DFT results

Crystal	Space group	System	Functional	Average volume per atom [Å^3/atom]
SbGaSeTe2	R3m	at 2 GPa	LDA	25